Simulation summary

- Ge₂PBr, atomically thin sheet, -1.2% biaxial strain in its plane: hybrid DFT (HSE06) calculated minimum direct band gap 1.884 eV